Simulation summary

When the reaction Ca-O + H2 → Ca-H + H-O of one molecule with one Ca-O bond in non-crystalline CaMgSi2O6 (a single bond of length 2.31 Å selected for low TS energy, target Ca bound to 6 O, departing O bound to 1 Si plus 2 Ca at 108° and 132° from the bond) is calculated with rev-vdW-DF2 on r²SCAN+rVV10 geometries (remark: barely checked against measurements; a learned potential made the glass; other bonds change too; probably about 0.2 eV too low, to judge by coupled cluster on molecules; the search is unsure in glasses with a metal; the attacked bond doesn't fully break), the transition-state energy (relative to the free gas and the empty glass) is 0.99 eV and the activation barrier (from the molecule's lowest state beside the bond) is 0.94 eV. When the etch step (*O)2SiF2 + Cl(g) → (*O)SiClF2 + *O• (Cl• breaking the Si-O back bond, from the Si side) on α-quartz SiO2(0001) slab with 9.7 F nm⁻² on the surface (lateral cell area of 1.44 nm²) is calculated with RPBE//r²SCAN+rVV10 (remark: r2SCAN+rVV10 missed its lab check on barriers; semilocal DFT tends to lower or remove radicals' barriers; without the halogen atom's spin-orbit coupling), the transition-state energy (relative to the separated reactants) is 1.37 eV. We ran r²SCAN+rVV10 on the reaction Sr-O + NH3 → Sr-NH2 + H-O of one molecule with one Sr-O bond in non-crystalline SrTiO3 (a single bond of length 2.54 Å selected for low TS energy, target Sr bound to 6 O, departing O bound to 1 Ti plus 3 Sr at 98°, 109° and 133° from the bond) (remark: barely checked against measurements; a learned potential made the glass; other bonds change too; probably about 0.2 eV too low, to judge by coupled cluster on molecules; the search is unsure in glasses with a metal; the attacked bond doesn't fully break) and found that its transition-state energy (relative to the free gas and the empty glass) is 0.17 eV and its activation barrier (from the molecule's lowest state beside the bond) is 0.54 eV. We ran r²SCAN on r²SCAN+rVV10 geometries on the reaction Si-O + CH3OH → Si-OCH3 + H-O of one molecule with one Si-O bond in non-crystalline HfSiO4 (attack on Si with 4 O ligands, at one bond of length 1.62 Å selected for a low TS, leaving O attached to 1 Si and 2 Hf at 93° and 171° relative to the bond) (remark: barely checked against measurements; a learned potential made the glass; other bonds change too; probably about 0.2 eV too low, to judge by coupled cluster on molecules; the search is unsure in glasses with a metal; the highest of 2 saddles; the attacked bond doesn't fully break; a higher saddle may lie on the way) and found that its transition-state energy (relative to the free gas and the empty glass) is 1.04 eV. When the reaction La-O + H2 → La-H + H-O of one molecule with one La-O bond in non-crystalline LaAlO3 (for cleavage of one 2.22 Å bond chosen for its low final-state energy, with attack on La bound to 6 O and the leaving O bridging 3 La at 118° and 127° to the cleaved bond) is calculated with r²SCAN on r²SCAN+rVV10 geometries (remark: barely checked against measurements; a learned potential made the glass; probably about 0.2 eV too low, to judge by coupled cluster on molecules; the search is unsure in glasses with a metal; the attacked bond doesn't fully break), the transition-state energy (relative to the free gas and the empty glass) is 0.66 eV and the activation barrier (from the molecule's lowest state beside the bond) is 0.49 eV. We ran rev-vdW-DF2 on r²SCAN+rVV10 geometries on the reaction Si-H + H2S → Si-SH + H2 of one molecule with one Si-H bond in amorphous SiC:H dielectric whose H atomic fraction is 42% (represented by Si40C44H60) (local environment of one 1.49 Å bond selected for an energetically low transition state: target Si linked to 1 H and 3 C, outgoing H to 1 Si) (remark: barely checked against measurements; the glass is a bond-switching model; probably about 0.2 eV too low, to judge by coupled cluster on molecules) and found that its transition-state energy (relative to the free gas and the empty glass) is 1.41 eV and its activation barrier (from the molecule's lowest state beside the bond) is 1.38 eV. When the reaction Al-O + H2 → Al-H + H-O of one molecule with one Al-O bond in amorphous HfAl2O5 (at one 1.66 Å bond picked for a low transition state, with the attacked Al bonded to 4 O, and the leaving O to 2 Al at an angle of 139° to the bond) is calculated with PBE0-D3(BJ) on r²SCAN+rVV10 geometries (remark: barely checked against measurements; a learned potential made the glass; other bonds change too; probably about 0.2 eV too low, to judge by coupled cluster on molecules; the search is unsure in glasses with a metal; the attacked bond doesn't fully break), the transition-state energy (relative to the free gas and the empty glass) is 1.05 eV and the activation barrier (from the molecule's lowest state beside the bond) is 0.60 eV. We ran HSE06-D3(BJ)//r²SCAN+rVV10 on the etch step (*Ge)GeI3 + I(g) → *Ge• + GeI4(g) (I• breaking the last Ge-Ge back bond) on Ge(111) capped by a monolayer of H, one on each topmost Ge (lateral cell area of 1.25 nm²) (remark: this method missed its lab check on barriers; a barrierless path may exist; its electronic state is in doubt; other bonds change too; semilocal DFT tends to lower or remove radicals' barriers; without the halogen atom's spin-orbit coupling) and found that its transition-state energy (relative to the separated reactants) is 0.39 eV.